{"formula": "amorphous multicomponent oxide with In, Ga and Zn cations in a mole ratio of 1:4:1", "case": "O vacancy (charge +1; the missing O was bonded to 1 In and 2 Ga; nearest metals Ga at 1.5 Å, Ga at 1.8 Å, In at 2.2 Å, Ga at 3.4 Å and In at 3.4 Å)", "xc": "DFT-HSE06", "remark": "not checked against measurements; a learned potential made the glass", "E_q − ½(E_(q−1) + E_(q+1)) (> 0: charge state q never stable) [eV]": 0.91}
{"formula": "polar orthorhombic Hf₀.₂₅Zr₀.₇₅O₂ (space group 29) with cation-site Sc at 6.25% and compensating O vacancies on 1.56% of the O sublattice", "case": "unstressed, one Zr₂₃Hf₇Sc₂O₆₃ special quasi-random structure, single-domain, long axis labelled 1, positive 3 along the polarization relative to the fluorite parent phase", "xc": "r²SCAN+rVV10", "remark": "not checked against measurements", "piezoelectric tensor component e33 [C/m2]": -1.38, "piezoelectric tensor component e31 [C/m2]": -1.35, "piezoelectric tensor component e32 [C/m2]": -1.63, "piezoelectric tensor component e15 [C/m2]": -0.20, "piezoelectric tensor component e24 [C/m2]": 0.68}
{"formula": "a 6-atom Ag cluster on Ru(0001), with a full layer of H in fcc hollows", "case": "lowest form found, unreacted with the surface", "xc": "r²SCAN+rVV10", "remark": "this method missed its lab check", "energy per atom to break the cluster up completely into isolated adatoms on the surface [eV]": 0.42, "dissociation energy for loss of one atom as an isolated adatom [eV]": 0.49, "formation energy per atom with respect to bulk metal [eV]": 0.76, "E_b/n relative to isolated gas-phase atoms (positive = bound) [eV]": 2.41, "ΔE of fission into supported clusters of size 4 and 2 [eV]": 0.72, "ΔE of fission into supported clusters of size 3 and 3 [eV]": 0.68}
{"formula": "clean AlN(0001) with a 2×2 Al-adatom reconstruction", "case": "reaction GeH4(g) → GeH3* + H* (dissociative adsorption; GeH3 goes to the Al rest atom and H to the Al adatom) at an adatom and the nearest rest atom (bare Al and bare Al), 1.00 nm² supercell", "xc": "r²SCAN+rVV10", "remark": "not checked against measurements; one fragment hasn't reached its own site; other bonds change too; the product isn't quite the equation's", "overall reaction energy, from the separated reactants to the product [eV]": -1.71}
{"formula": "hafnium nitride", "sg": "No. 225", "case": "point defect Fᵢ, p(HF) = p(H₂) = 1 bar, assuming no compound formation", "xc": "DFT-r2SCAN", "remark": "not checked against measurements", "base-10 logarithm of the solid solubility of fluorine at 100 °C in atoms per matrix atom": -43.5, "base-10 logarithm of the solid solubility of fluorine at 400 °C in atoms per matrix atom": -26.5, "base-10 logarithm of the solid solubility of fluorine at 800 °C in atoms per matrix atom": -18.5}
{"formula": "Al/Ni-terminated NiAl(110) with an adlayer of Cl atoms", "case": "supercell area of 0.94 nm²", "xc": "rev-vdW-DF2", "remark": "not checked against measurements; lies above a mixture of thinner and denser layers in rev-vdW-DF2", "ΔE_f per adsorbate at 3.2 nm^-2 vs. Cl₂(g), mean [eV]": -1.94, "ΔE_f per adsorbate at 4.3 nm^-2 vs. Cl₂(g), mean [eV]": -1.96, "ΔE_f per adsorbate at 5.3 nm^-2 vs. Cl₂(g), mean [eV]": -1.98, "ΔE_f per adsorbate at 7.5 nm^-2 vs. Cl₂(g), mean [eV]": -2.00}
{"formula": "gas-phase reaction Ru(hfac)3 + H2O → Ru(OH)(hfac)2 + Hhfac", "case": "hfac: hexafluoroacetylacetonato", "xc": "transition-state theory on ωB97M-V//PBE0-D3(BJ)", "remark": "not checked against measurements; the saddle lies below the separated products; a lower saddle may have been missed; the barrier from the reactants' complex may be much higher", "log10 of the pseudo-first-order rate coefficient (s⁻¹) at 200 °C under 100 Pa of the co-reactant": -8.3, "log10 of the pseudo-first-order rate coefficient (s⁻¹) at 300 °C under 100 Pa of the co-reactant": -6.4, "log10 of the pseudo-first-order rate coefficient (s⁻¹) at 400 °C under 100 Pa of the co-reactant": -5.1}
{"formula": "anatase TiO2", "case": "(100) film at -2% biaxial strain, space group Imma, the ideal anatase cell's axes", "xc": "DFT-PBEsol", "remark": "the same calculation in PBEsol on the r2SCAN+rVV10 structure missed its lab check", "optical relative permittivity parallel to a": 6.64, "ion-clamped dielectric constant along b": 7.06, "clamped-ion dielectric constant in the c direction": 6.20}
{"formula": "H-covered silicon (001) surface with 2×1 periodicity, apart from the reaction site, containing one C atom in the nearest like top-layer site not bonded to the reaction site", "case": "reaction Si2H6(g) → SiH3* + SiH3* (dissociative adsorption) at the two atoms of one dimer (bare Si and bare Si), 2.36 nm² supercell", "xc": "transition-state theory on r²SCAN+rVV10", "remark": "this method missed its lab check on barriers", "log10 of the rate constant in s⁻¹ from the adsorbed state at 800 °C": 10.3, "log10 of the rate constant in s⁻¹ from the adsorbed state at 1000 °C": 10.6}
{"formula": "OH-terminated amorphous HfO₂ (6.7 OH nm⁻²)", "case": "(cyclopentadienyl)tris(dimethylamido)hafnium adsorbed on a full inhibitor layer of aniline (bound by aniline + OH* → C6H6N* + H2O; 4.2 per nm²), less one molecule per cell,, surface cell area 1.19 nm²", "xc": "transition-state theory on HSE06-D3(BJ)//r²SCAN+rVV10", "remark": "not checked against measurements; one patch of a glass that a learned potential made; with estimated vibrations", "activation energy for molecular desorption from the Arrhenius equation at 250 °C [eV]": 0.79, "lg(k_des/s⁻¹), molecular desorption, T = 150 °C": 9.7, "lg(k_des/s⁻¹), molecular desorption, T = 250 °C": 11.5, "lg(k_des/s⁻¹), molecular desorption, T = 350 °C": 12.7}
{"formula": "dissociation of adsorbed CHCHCHCHCHCC into adsorbed CCHCHCHCHCC and H on Mo(110)", "xc": "r²SCAN+rVV10//rev-vdW-DF2", "remark": "not checked against measurements", "energy change of the surface reaction, each species adsorbed on its own [eV]": -0.42}
{"formula": "one Al atom on free-standing monolayer 1H-MoS2 with O in place of one S of the upper face", "xc": "rev-vdW-DF2 on r²SCAN+rVV10 geometries", "remark": "not checked against measurements", "through-sheet diffusion barrier from above, starting at the landing site [eV]": 4.34, "penetration barrier from below, relative to the landing site [eV]": 3.64}
{"formula": "gas-phase ion-pair formation e⁻ + SnH2(NHMe2) → SnH2⁻ + HNMe2⁺ + e⁻", "xc": "PBE0-D3(BJ)//ωB97X-D3(BJ)", "remark": "not checked against measurements", "thermodynamic threshold (T = 0 K) [eV]": 7.87}
{"formula": "2H-tungsten disulfide", "sg": "No. 194", "case": "point defect Ni(W)", "xc": "DFT-HSE06", "remark": "a charge may not be stable; a lower state may be missing; this method missed its lab check", "lowest stable charge state q [e]": -2}
{"formula": "Ge DB (Ge_2Si back-bonded) near SiO₂/relaxed Si₀.₂₅Ge₀.₇₅(001)", "case": "0.5 Å into the Si0.25Ge0.75 from interface 2, total charge +1, reaction: Ge-H + H in a bond of the channel → bare Ge + H2", "xc": "r²SCAN + harmonic transition-state theory", "remark": "one path at one site in one model; only H's modes are counted; no tunnelling; the same calculation in HSE06 missed its lab check", "forward kinetic isotope effect, k_H/k_D, at 125 °C": 2.6, "forward kinetic isotope effect, k_H/k_D, at 400 °C": 1.9, "reverse H/D kinetic isotope effect at 125 °C": 3.7, "reverse H/D kinetic isotope effect at 400 °C": 2.6}
{"formula": "Cu", "sg": "Fm-3m", "case": "F-P pair (F on Cu's site and P on Cu's site), 108-site supercell, 3.93 Å apart, on lattice sites 4.37 Å apart, sharing 2 host neighbours", "xc": "DFT-r2SCAN", "shortest P-Cu interatomic distance [Å]": 2.51, "P off-site displacement [Å]": 0.01}